DFT results

compound & symmetry & case & theory & result \\
\hline
(11-20) Al2 Ni3 Ti1 surface & No. 164 & - & the study of adsorption in HSE06 (starting from r²SCAN's structures) & energy of hydrogen adsorption with the Heyd–Scuseria–Ernzerhof (HSE06) functional -0.67 eV; energy of nitrogen adsorption with the Heyd–Scuseria–Ernzerhof (HSE06) functional -1.14 eV; HSE06 adsorption energy of H relative to that of N 0.47 eV \\
(0001) Cu4 S3 surface & No. 166 & - & the study of adsorption in HSE06 (starting from r²SCAN's structures) & energy of hydrogen adsorption with the Heyd–Scuseria–Ernzerhof (HSE06) functional -0.26 eV \\
MgGa2SiP4 & Pmn21 & (210) surface & the study of adsorption in HSE06 (starting from r²SCAN's structures) & energy of hydrogen adsorption with the Heyd–Scuseria–Ernzerhof (HSE06) functional 0.01 eV \\
Cu & Fm-3m & (111) surface & the study of adsorption in HSE06 (starting from r²SCAN's structures) & energy of hydrogen adsorption with the Heyd–Scuseria–Ernzerhof (HSE06) functional -0.26 eV; CO adsorption energy (HSE06) -0.59 eV; HSE06-calculated ΔE_H* − ΔE_CO* 0.32 eV \\